Computed values

Q: What does B2GP-PLYP-D3(BJ)//ωB97X-D3(BJ) give for dissociative electron attachment to gas-phase C2F5Cl yielding Cl⁻ and C2F5 (parent molecule: chloropentafluoroethane) (remark: not checked against measurements)?
A: The thermochemical threshold Eth(0 K) is -0.02 eV.

Task: estimate the PBE0-D3(BJ) result for the gas-phase reaction Zr(NiPr2)(OMe)3 → Zr(NHiPr)(OMe)3 + propene (remark: not checked against measurements).
Answer: one-step activation enthalpy at 298 K 266.2 kJ mol⁻¹ and entropy change from reactants to transition state at 298 K and 1 bar, one step -18 J/(mol K)